DFT results

According to r²SCAN+rVV10, a free-standing (0001) film of 4 cation layers cut from hexagonal (P-3m1) La2O3 (indexed on a 3.9 × 3.9 × 6.1 Å cell, 2×2 cell, with 1 × (O replaced by 2 F) on each face per 53 Å² cell) (remark: not checked against measurements; it may have no barrier to the lower form; only metastable) has a cation layer 1–2 spacing (numbering from the higher-E_vac side) of 2.968 Å, a cation layer 2–3 spacing (numbering from the higher-E_vac side) of 3.154 Å and a cation layer 3–4 spacing (numbering from the higher-E_vac side) of 2.961 Å.

According to r²SCAN+rVV10, free-standing GeO2 in the rutile structure (P42/mnm, (110) slab, thickness = 4 cation layers) (2×1 slab, coverage of 4 HF per 36 Å² on each face) (remark: not checked against measurements) has a cation-plane spacing d(1–2), numbered from the outermost plane, mean of top and bottom of 3.116 Å and a cation-plane spacing d(2–3), numbered from the outermost plane, mean of top and bottom of 3.115 Å.

According to r²SCAN+rVV10, a free-standing (10-10) film of 13 cation layers cut from α (corundum, R-3c) Ga2O3 (indexed on a 5.0 × 5.0 × 13.4 Å cell, bare) (remark: not checked against measurements) has a cation-plane spacing d(1–2), numbered from the outermost plane, mean of top and bottom of 1.034 Å, a cation-plane spacing d(2–3), numbered from the outermost plane, mean of top and bottom of 1.665 Å, a cation-plane spacing d(3–4), numbered from the outermost plane, mean of top and bottom of 1.353 Å, a cation-plane spacing d(4–5), numbered from the outermost plane, mean of top and bottom of 1.479 Å, a cation-plane spacing d(5–6), numbered from the outermost plane, mean of top and bottom of 1.418 Å and a cation-plane spacing d(6–7), numbered from the outermost plane, mean of top and bottom of 1.446 Å.